Simulation summary

Formula	Symmetry	Theory	Minimum first-shell coordination distance d_min of Mn [Å]	Largest Mn–ligand distance in the first coordination shell [Å]
BaMnOS	No. 11	DFT-HSE06	1.988	1.988